First-principles data

DFT-LDA gives Sc2Si4O11 (P-1) (at 3 GPa) a volume of 13.0 Å³ per atom.

SevenNet-l3i5 (machine-learned potential) gives Sr2NaO2I (R-3m) (at the lattice parameters of Sr2AgO2I) a shear modulus (Hill average) of 7.81 GPa, a Young's modulus (Hill average) of 22.21 GPa, an elastic constant C11 of 76.49 GPa, an elastic constant C12 of 32.42 GPa, an elastic constant C13 of 30.40 GPa and an elastic constant C33 of 89.28 GPa.

WC predicts that CaLaPt2Ni6B2 (P6/mmm) (+1% (0001) biaxial strain) has a density of states within about 0.4 eV of the Fermi level of 0.475 states/eV per atom, an energy relative to the unstrained cell of 2.395 meV/atom and a mean in-plane stress, positive in tension of 3.038 GPa.

r²SCAN predicts that FeCo3Al2 (P4/mmm) (uniaxially strained by +0.5% along [001]) (remark: doubtful) has a spin polarisation near the Fermi level of 13.63 %.

r²SCAN gives MgZnBiSbN4 (Pc) (+1% biaxial strain in the (001) plane) a longest distance from Sb to its first shell of neighbours of 2.024 Å and a strain normal to the (001) plane of -1.538 %.

HSE predicts that Sc4Te3S4 (C2/m) has a density of 4.411 g/cm³, a mean distance to the nearest neighbour of 2.615 Å, a lattice constant a of 6.375 Å, a lattice constant b of 13.21 Å, a lattice constant c of 6.372 Å and a β of the conventional cell of 104.3 °.

r²SCAN predicts that BiSc3O6 (R-3) has an electron effective mass of 1.65 electron masses.

MACE-MPA-0 (machine-learned potential) predicts that Lu4AlSiNO8 (P21/c) has a formation energy of -3.38 eV per atom.

PET-OMAD-S (machine-learned potential) gives ZrNb4 (C2/m) a bulk modulus of 129 GPa.

r²SCAN+SOC gives Au3Cu (Pmmn) (remark: doubtful: it includes the strain energy of another functional's geometry) a formation energy of -0.02 eV per atom. Experiment gives Au3Cu (phase not stated) a formation enthalpy of -16.1 kJ/mol (298 K).

PET-MAD-S 1.6 (machine-learned potential) gives rock-salt InP (Fm-3m) (-0.5% biaxial strain in the (001) plane) an energy relative to the unstrained cell of 0.597 meV/atom and a mean in-plane stress, positive in tension of -0.923 GPa.

r²SCAN gives PtCu6In (P-6m2) (under an applied pressure of 2.5 GPa) a change in volume of -1.543 %.

mBEEF predicts that MoRu3Co2 (P-6m2) (remark: doubtful) has a formation energy of 0.18 eV per atom.

MACE-MPA-0 (machine-learned potential) predicts that AlB4Sb3As2 (R3m) (uniaxially strained by +0.75% along [11-20]) (remark: doubtful) has an energy relative to the unstrained cell of 0.297 meV/atom and a uniaxial stress, positive in tension of 0.705 GPa.

r²SCAN gives Ta2Re2STe7 (P3m1) a magnetic moment of 0.25 μB per atom.

TASK predicts that RaAgSF (P4/nmm) (uniaxially strained by +1.5% along [001]) has a hole mass (harmonic mean over directions) of 1.037 m_e.

r²SCAN gives HgSnSTe (P2/m) a formation energy of -0.17 eV per atom.

AM05 gives Sc4HfTaCo6 (I4/mmm) a density of states within about 0.4 eV of the Fermi level of 0.789 states/eV per atom, a spin polarisation near the Fermi level of 6.03 % and a largest spin moment on one atom of 0.588 μB.

PET-OMat-S (machine-learned potential) gives BaSrMgLaTe4 (P2/m) a volume of 35.3 Å³ per atom.

GGA-PBEsol gives MgAu4In2 (I4/mmm) a formation energy of -0.20 eV per atom.

GGA-PBEsol gives HfVAg (P4/nmm) (remark: without LO-TO splitting) a highest zone-center phonon of 285 cm⁻¹.

SevenNet-l3i5 (machine-learned potential) gives CoNiCu2 (P-6m2) a formation energy of 0.08 eV per atom.

GGA-PBEsol gives KFeSe2 (C2/c) (-0.75% (001) biaxial strain) (remark: doubtful: the gap is so narrow that the bands may be inverted) an electron effective mass of 2.04 electron masses.

r²SCAN gives Zr4NiIn (P4/mcc) (at 6 GPa) a volume of 19.9 Å³ per atom.

HSE predicts that yttrium fluorosulfide (YSF) (P4/nmm) (at the lattice parameters of NdSF) has an onset of strong absorption (10 per μm) of 4.214 eV, a reflectance at 589 nm of 18.07 %, a refractive index at 589 nm of 2.479, an extinction coefficient at 589 nm of 0.000, a refractive index at 193 nm of 3.141 and an extinction coefficient at 193 nm of 2.028.

SevenNet-l3i5 (machine-learned potential) predicts that BaAl2Hf2O8 (P-3) has a bulk modulus of 63 GPa.

GGA-PBEsol predicts that Ti2V2C3 (R3m) (+1% (0001) biaxial strain) has a volume of 10.5 Å³ per atom.

r²SCAN+D3(BJ) predicts that rubidium uranate (Rb2UO4) (I4/mmm) has a lowest optical phonon at the zone centre (negative if imaginary) of 80.40 cm⁻¹, a mean electronic relative permittivity of 3.640, a long-wavelength refractive index (mean over directions) of 1.908 and a birefringence (extraordinary less ordinary index) of -0.230.

r²SCAN predicts that CaAu2Se2 (P-3m1) has a density of 8.028 g/cm³, a mean distance to the nearest neighbour of 2.673 Å, a lattice constant a of 4.415 Å and a mean distance from the Au site to its 7 nearest neighbours of 2.969 Å.

PET-OMat-S (machine-learned potential) gives BaAg2PbSi (I4mm) (remark: without LO-TO splitting) a highest zone-center phonon of 213 cm⁻¹.

HSE predicts that SrLi2Pd (Cmcm) has a bulk modulus of 26 GPa.

r²SCAN gives TaNb2Co2Al7 (Cm) (+1.5% uniaxial strain along [010], other dimensions held) a mean distance to the nearest neighbour of 2.636 Å, a shortest distance from Ta to its first shell of neighbours of 2.654 Å and a longest distance from Ta to its first shell of neighbours of 2.904 Å.